Calculated properties

Ru(0001) with adsorbed cyclo-CCH2CH2CH(O)CHCH2CH2CH was studied in rev-vdW-DF2, where its total net Bader charge summed over the adsorbate atoms equals -1.04 e, its work function change upon adsorption at one adsorbate per 1.02 nm² equals -1.15 eV and its highest harmonic vibrational frequency of the adsorbate equals 2995 cm⁻¹.
A Sc_{C} center in 3C-CSi [F-43m, cubic] (at the chemical-potential limit giving the lowest formation energy, Δμ(Sc) = -1.22 eV, Δμ(C) = -0.06 eV (elemental references)) was studied in r2SCAN with HSE06 band edges (remark: not converged with the cell's size; an unsure finite-size correction; not checked against measurements), where its defect formation energy of the +4 charge state for E_F at the valence band edge equals 5.40 eV and its defect formation energy of the +3 charge state for E_F at the valence band edge equals 5.59 eV.
Within HSE06-D3(BJ)//r2SCAN+rVV10, the etch step (*Ge)2(*GeH)SiF + HF(g) + H2O(g) → (*Ge)2SiF2 + *GeH2 + H2O(g) (HF breaking the Si-Ge dimer bond, with H2O as the proton's relay) on Si0.5Ge0.5(100)-2×1 capped with one H per dimer atom (four-coordinate silicon site, initial bond distances 1.61 Å to fluorine and 2.38, 2.39 and 2.45 Å to germanium, 1.22 nm² cell) (remark: r2SCAN+rVV10 missed its lab check on barriers; a higher saddle may lie on the way; a lower path may exist; one random arrangement of the alloy; the saddle covers only a later part of the step; the saddle covers only part of the step) is found to have a barrier for the reverse step, starting from the adsorbed products of 1.63 eV.
Within PBEsol + transition-state theory with r2SCAN vibrations, trigonal Al3Pd2 [P-3m1, trigonal] (Al-rich by 0.2 at.%) (remark: the same calculation in r2SCAN missed its lab check on diffusion in compounds; a lower path may exist) is found to have a diffusion activation energy Q in the c direction at 300 °C for net transport of entire formula units (not tracer diffusion) of 2.98 eV, a base-10 logarithm of the formula-unit diffusion coefficient for net, non-tracer transport parallel to c, in cm²/s, at 100 °C of -42.1, a base-10 logarithm of the formula-unit diffusion coefficient for net, non-tracer transport parallel to c, in cm²/s, at 300 °C of -27.8 and a base-10 logarithm of the formula-unit diffusion coefficient for net, non-tracer transport parallel to c, in cm²/s, at 400 °C of -24.0.
Within r2SCAN+rVV10, the reaction O-H* + Ru(cymene)(chd) → O-Ru(cymene)(chd·H)* (Ru(cymene)(chd) = (1,3-cyclohexadiene)(p-cymene)ruthenium) on amorphous Al2O3 film surface with an areal OH density of 7.2/nm² (surface cell area 1.11 nm²) (remark: this method missed its lab check on barriers; a lower path may exist; crowded by its periodic images; includes a surface proton's move; one patch of a glass that a learned potential made; the saddle may be that of another motion; the slab has a lower form) is found to have a reaction barrier from the adsorbed state of 1.03 eV.
Within scalar-relativistic r2SCAN, an isolated Te⁰–Hf⁰ atom pair (lowest-energy state found, classical scattering from the repulsive branch, Hf incident on Te at rest, as a function of laboratory energy) (remark: not checked against measurements) is found to have a S_n at 240 eV of 666 eV Å², a S_n at 720 eV of 1280 eV Å², a S_n at 2399 eV of 2410 eV Å² and a S_n at 7196 eV of 4070 eV Å².
Within LC-ωPBE-D3(BJ)/SMD//B3LYP-D4 with no outer waters, the aqueous equilibrium [Zn(C2H3N3)(H2O)5]²⁺ + C2H3N3 ⇌ [Zn(C2H3N3)2(H2O)4]²⁺ + H2O (ligand, in any protonation state: 1,2,4-triazole) (remark: the same calculation in ωB97M-V/SMD missed its lab check; the method's mean absolute error on like measurements is 8.8 log units) is found to have a log K for binding at 25 °C of -0.5.
Within r2SCAN-D4//ωB97X-D3(BJ), an intermediate of the gas-phase oxygen transfer Co(CO)3 + N2O → CoO(CO)3 + N2 (doublet, with both the old and the new bonds) (remark: not checked against measurements; spin-contaminated) is found to have an enthalpy minus the summed enthalpies of the isolated reactants, all at 298 K of 65.0 kJ/mol.
an adlayer of CH3C on Co/Si-terminated CoSi(100) (1.17 nm² cell) was studied in rev-vdW-DF2 (remark: the surface itself rearranges; lies above a mixture of thinner and denser layers in rev-vdW-DF2), where its WF at 9.4 per nm² equals 3.69 eV and its Bader net charge per adsorbed species (mean) at 9.4/nm² equals -1.26 e.
the reactant complex of the gas-phase abstraction Al(CH3)2Cl + OH → Al(CH2)(CH3)Cl + H2O (doublet) was studied in PW6B95-D3(BJ)//ωB97X-D3(BJ) (remark: not checked against measurements), where its enthalpy minus the summed enthalpies of the isolated reactants, all at 298 K equals -221.7 kJ/mol.
Within r²SCAN, an In atom (bonded to 6 O; 2.82 Å from the defect) at interstitial H (charge +1; as a hydroxyl; nearest metals Zn at 2.5 Å, Zn at 2.6 Å, In at 2.7 Å, In at 2.8 Å and Ga at 2.9 Å) in amorphous In-Ga-Zn oxide (In:Ga:Zn = 1:1:2) (remark: not checked against measurements; a learned potential made the glass; includes a lasting rearrangement of the glass; without the cell's charged background, about 0.2 eV higher per unit of positive charge; with the core hole its sign may differ) is found to have a ΔE_B(In 1s, initial state) with respect to the pristine-film In average of 0.06 eV and an initial-state indium 1s core-electron binding energy minus that of the same atom without the defect of 0.03 eV.
anion dissociation (HfOF2⁻ → HfOF⁻ + F, gas phase) was studied in ωB97M-V//ωB97X-D3(BJ) (remark: not checked against measurements), where its 0 K dissociation energy equals 6.33 eV.
The band of the N-H stretch of hydrogen-bonded NH2 bonded to two Si (the lower in wavenumber of 2 such; one mode per cell) at the reacting site before the step N-MoF5* + N2H4 → N-MoF4(NHNH2)* + HF (earlier: MoF6 binds at N-H and loses F as HF; one surface proton had also moved) on (0001) face of beta-Si3N4 carrying 6.0 NH2 sites and 6.0 NH sites per nm² (1.5 nm² surface cell) was studied in PBEsol (remark: not checked against measurements; rough, from few k-points), where its total in-plane IR intensity per cell (both components added) equals 1800 km/mol.
Within HSE06 on r2SCAN+rVV10 geometries, polar orthorhombic (Pca21) HfO2 with Sc on 6.25% of the cation sites and Nb on 6.25% of the cation sites (stress-free, one quasi-random Hf28Sc2Nb2O64 cell, lowest unconstrained path found for polarization reversal in 32 formula units) is found to have a computed energy gap (at the transition state) of 4.7 eV.
the RP-type layered perovskite Ca3Ti2O7 ((001) film at -2% biaxial strain, space group Cmc21) was studied in DD-PBE0 on r2SCAN+rVV10 geometries (remark: not checked against measurements), where its computed energy gap equals 4.3 eV.
Within ωB97X-D3(BJ), the activated complex in the gas-phase protolytic reaction between SiHCl3 and (CH3)3CNH2 that yields SiCl3NHC(CH3)3 and H2 (along the singlet reaction coordinate) is found to have a breaking silicon–hydrogen bond distance of 1.79 Å, a Si-H Mayer bond order (breaking bond) of 0.50, a breaking hydrogen–nitrogen bond distance of 1.30 Å, a H-N Mayer bond order (breaking bond) of 0.36, an incipient Si–N bond distance of 1.83 Å and a forming-bond Si-N Mayer BO of 0.87.